Calculated properties

Formula & System & Functional & Remark & Result \\
\hline
the aqueous oxidation of the Si-Si bond of SiF-Si at a corner of a ten-atom cage cut from silicon and capped with H, as on a (111) face (a cluster model of silicon) by H2O2 & 3 further explicit waters, etchant at 1 mol/L, multistep oxidation & ωB97M-V/C-PCM//B3LYP-D4 & this method missed its lab check; in ωB97M-V/SMD it lies below a neighboring minimum, so is no barrier from that side & ΔG at 25 °C from the separated reactants to the first transition state (Si–O bond formation with hydrogen transfer) 74.4 kJ/mol \\
Si(GeH$_3$)$_2$(OH)–GeH$_3$ + H2O (aqueous Si–Ge cleavage, SiGe cluster model) & pure water, 3 explicit water molecules added, via the associative pathway & PBE0-D3(BJ)/SMD//B3LYP-D4 & this method missed its lab check; in ωB97M-V/SMD it lies below a neighboring minimum, so is no barrier from that side & ΔG at 25 °C from the separated reactants to the first transition state (Si–O bond formation with hydrogen transfer) 76.3 kJ/mol; ΔG‡ of TS4 (H transfer) measured from the separated reactants at 25 °C 64.4 kJ/mol \\
Si–Si cleavage through H$_3$PO$_4$-assisted water attack on SiH(SiH$_3$)$_2$-SiH$_3$ (a molecular model of silicon) in aqueous solution & 3 additional explicit water molecules, 1 M etchant, associative mechanism & PBE0-D3(BJ)/SMD//B3LYP-D4 & this method missed its lab check; in ωB97M-V/SMD it lies below a neighboring minimum, so is no barrier from that side & ΔG$_{TS1}$ vs. isolated reactants (Si–O bond making plus 2 H transfers, T = 25 °C) 132.0 kJ/mol \\
Si-H cleavage by OH⁻(aq) in Si(SiH$_3$)$_2$F-H (cluster model for Si) & 3 additional explicit water molecules, 1 M etchant, associative mechanism & r2SCAN-D4/SMD//B3LYP-D4 & this method missed its lab check; in ωB97M-V/SMD it lies below a neighboring minimum, so is no barrier from that side & ΔG$_{TS1}$ vs. isolated reactants (Si–O bond making plus 2 H transfers, T = 25 °C) 26.4 kJ/mol \\
aqueous Si-Br hydrolysis on post-halogen-etch Si (SiH$_2$(SiH$_3$)-Br cluster) with H$_3$O⁺ as the acid & 3 additional explicit water molecules, 1 M etchant, associative mechanism & ωB97M-V/C-PCM//B3LYP-D4 & this method missed its lab check; no saddle was found, so a constrained structure stands in for it; probably too high, as the hydronium must stay beside the bond & Gibbs free energy of the first transition state (Si-O bond formation) relative to the separated reactants at 25 °C 69.2 kJ/mol \\
Si–Ge bond oxidation by peracetic acid in water (Si(GeH$_3$)$_2$F–GeH$_3$ cluster model of SiGe) & 3 extra explicit H2O, [etchant] = 1 M, multistep oxidation pathway & ωB97M-V/C-PCM//B3LYP-D4 & this method missed its lab check; in ωB97M-V/SMD it lies below a neighboring minimum, so is no barrier from that side & ΔG at 25 °C from the separated reactants to the first transition state (Si–O bond formation with hydrogen transfer) 55.7 kJ/mol \\
aqueous oxidation of the Si-H bond of Si(SiH3)(CH3)(OH)-H (a cluster model of silicon with carbon) by HO2⁻ & 3 extra explicit H2O, [etchant] = 1 M, multistep oxidation pathway & DLPNO-CCSD(T)/CBS//B3LYP-D4 plus ωB97M-V/SMD solvation & this method missed its lab check; no saddle was found, so a constrained structure stands in for it & Gibbs free energy of the first transition state (Si-O bond formation) relative to the separated reactants at 25 °C 32.2 kJ/mol \\
Ge–O bond cleavage in GeF$_3$-OSiH$_3$ (a cluster model of SiGe oxide) by H$_3$PO$_4$ in aqueous solution & 3 additional explicit water molecules, 1 M etchant, associative mechanism & ωB97M-V/SMD//B3LYP-D4 & this method missed its lab check; no saddle was found, so a constrained structure stands in for it & ΔG at 25 °C from the separated reactants to the first transition state (Ge–O bond formation with hydrogen transfer) 33.0 kJ/mol \\